- Cs2LiAgThO4 (Cm): mTASK (remark: doubtful) mh* (harmonic average over directions) 2.732 m_e
- tetragonal Cd3Hg2Se5 (I-4m2, no. 119), +2% uniaxial strain along [100], other dimensions held: HSE12 calculated band gap 0.92 eV